Calculated properties

compound	case	theory	remark	result
amorphous SiO2 surface with an OH density of 4.1 nm⁻²	reaction OH* + BuNH2 → C4H10N* + H2O (BuNH2 = butylamine), in-plane cell area 1.45 nm², pressure of the gas 10 Pa	transition-state theory on optB88-vdW//r2SCAN+rVV10	r2SCAN+rVV10 missed its lab check on sticking probabilities; a lower path may exist; one patch of a glass that a learned potential made; the slab has a lower form	Arrhenius activation energy for reaction from the adsorbed state (250 °C) 1.73 eV; log10 of the forward rate constant from the adsorbed state (s⁻¹) at 250 °C -4.2; log10(k_rev/s⁻¹) at 250 °C 9.2; log10 of the fraction of impinging molecules that react at 250 °C -8.6
a-Si3N4 slab terminated by NH2 (4.3 nm⁻²) and NH (4.3 nm⁻²)	reaction N-H* + MoO2Cl2 → N-MoO2Cl* + HCl at a full inhibitor layer of CF3COOH (bound by CF3COOH + NH2* → C2O2F3* + NH3; 3.4 per nm²), in-plane cell area 1.16 nm², pressure of the gas 10 Pa	transition-state theory on optB88-vdW//r2SCAN+rVV10	not checked against measurements; its edge-sharing tetrahedra may be unusually reactive; one patch of a glass that a learned potential made; the slab has a lower form; with estimated vibrations	Arrhenius activation energy for reaction from the adsorbed state (400 °C) 1.34 eV; log10 of the forward rate constant from the adsorbed state (s⁻¹) at 400 °C 3.2; log10(k_rev/s⁻¹) at 400 °C 10.7; log10 of the fraction of impinging molecules that react at 400 °C -8.5
bare Cu(100)	reaction SiMe3(NMe2) → C5H14NSi* + H* (by C-H scission; SiMe3(NMe2) = (dimethylamino)trimethylsilane), 1.01 nm² cell, gas at 10 Pa	transition-state theory on rev-vdW-DF2//r2SCAN+rVV10	this method missed its lab check on sticking probabilities	Arrhenius activation energy for reaction from the adsorbed state (250 °C) 1.08 eV; log10 of the forward rate constant from the adsorbed state (s⁻¹) at 250 °C 1.8; log10(k_rev/s⁻¹) at 250 °C 5.9; log10 of the fraction of impinging molecules that react at 250 °C -9.4
clean W(110) surface	reaction Hf(NMe2)4 → C8H23HfN4* + H* (by C-H scission; Hf(NMe2)4 = tetrakis(dimethylamido)hafnium) at a full inhibitor layer of 1,2-ethanedithiol (bound by ethanedithiol → C2H4* + 2 S* + H2; 2.0 per nm²), less one molecule per cell,, in-plane cell area 1.48 nm², pressure of the gas 10 Pa	transition-state theory on rev-vdW-DF2//r2SCAN+rVV10	not checked against measurements; with estimated vibrations	Arrhenius activation energy for reaction from the adsorbed state (250 °C) 0.29 eV; log10 of the forward rate constant from the adsorbed state (s⁻¹) at 250 °C 10.3; log10(k_rev/s⁻¹) at 250 °C 9.6; log10 of the fraction of impinging molecules that react at 250 °C -0.9
clean Ru(0001) surface	reaction Ru(tmm)(CO)3 → C7H5O3Ru* + H* (by C-H scission; Ru(tmm)(CO)3 = tricarbonyl(trimethylenemethane)ruthenium) at a full inhibitor layer of pentanenitrile (bound by BuCN → C5H8N* + ½ H2; 2.5 per nm²), less one molecule per cell,, in-plane cell area 1.57 nm², pressure of the gas 10 Pa	transition-state theory on r2SCAN+rVV10	not checked against measurements; with estimated vibrations	Arrhenius activation energy for reaction from the adsorbed state (250 °C) 0.47 eV; log10(ν / s⁻¹) of the reaction out of the adsorbed state at 250 °C 13.1; log10 of the forward rate constant from the adsorbed state (s⁻¹) at 250 °C 8.5; log10(k_rev/s⁻¹) at 250 °C 8.6; log10 of the fraction of impinging molecules that react at 250 °C 0.0
hydroxylated m-ZrO2(-111) with 4.5 × 10¹⁴ bridging OH/cm²	reaction C4H9S* + H2 → BuSH + H* at a full inhibitor layer of butanethiol (bound by BuSH + OH* → C4H9S* + H2O; 3.0 per nm²), in-plane cell area 1.33 nm², pressure of the gas 10 Pa	transition-state theory on optB88-vdW//r2SCAN+rVV10	r2SCAN+rVV10 missed its lab check on layers' densities and losses; a higher saddle may lie on the way; the reference surface relaxed to a lower form; the surface rearranged as it relaxed	Arrhenius activation energy for reaction from the adsorbed state (250 °C) 0.81 eV; log10 of the forward rate constant from the adsorbed state (s⁻¹) at 250 °C 4.5; log10(k_rev/s⁻¹) at 250 °C 12.4; log10 of the fraction of impinging molecules that react at 250 °C -16.4
amorphous Al2O3 surface with an OH density of 7.2 nm⁻²	reaction O-H* + MoCl5 → O-MoCl4* + HCl at a full inhibitor layer of trichloro(propyl)silane (bound by Si(nPr)Cl3 + H* → SiC3H7Cl2* + HCl; 2.7 per nm²), less one molecule per cell,, in-plane cell area 1.11 nm², pressure of the gas 10 Pa	transition-state theory on HSE06-D3(BJ)//r2SCAN+rVV10	not checked against measurements; one patch of a glass that a learned potential made; the slab has a lower form; with estimated vibrations	Arrhenius activation energy for reaction from the adsorbed state (400 °C) 1.10 eV; log10 of the forward rate constant from the adsorbed state (s⁻¹) at 400 °C 4.9; log10(k_rev/s⁻¹) at 400 °C 8.4; log10 of the fraction of impinging molecules that react at 400 °C -1.9
amorphous HfO2 surface with an OH density of 6.7 nm⁻²	reaction O-H* + HfCl4 → O-HfCl3* + HCl at a full inhibitor layer of iodoethane (bound by EtI → C2H5* + I*; 1.7 per nm²), less one molecule per cell,, in-plane cell area 1.19 nm², pressure of the gas 10 Pa	transition-state theory on rev-vdW-DF2//r2SCAN+rVV10	not checked against measurements; one patch of a glass that a learned potential made; with estimated vibrations	Arrhenius activation energy for reaction from the adsorbed state (250 °C) 1.38 eV; log10 of the forward rate constant from the adsorbed state (s⁻¹) at 250 °C -0.2; log10(k_rev/s⁻¹) at 250 °C 5.7; EA (Arrhenius) for volatile product desorption at 250 °C 0.46 eV; log10(k_des/s⁻¹) of the gaseous product at 250 °C 9.8; log10 of the fraction of impinging molecules that react at 250 °C 0.0